First-principles data

fcc Rh Σ9 (114)[1-10] symmetrical tilt grain boundary with Ge impurity, one solute atom per 1.23 nm² by r2SCAN (remark: not checked against measurements; the host has moments that may be an artifact; the fracture surfaces are metastable) -> free-surface segregation energy, ΔE_seg^FS, relative to substitutional solute in bulk Rh, for the lowest-energy site on either fracture surface (negative = segregation favored) -1.45 eV
Ge(100)-(2×1), with one H on each dimer atom, etch step (*Ge)2(*GeH)Ge(NH2) + HF(g) → (*Ge)2GeF(NH2) + *GeH2 (HF breaking the Ge-Ge dimer bond), 1.28 nm² cell by HSE06-D3(BJ)//r2SCAN+rVV10 with a ωB97M-V cluster correction (remark: not checked against measurements) -> energy of adsorption before reaction (negative = favourable) -0.68 eV, E(product) − E(separated reactants) -0.65 eV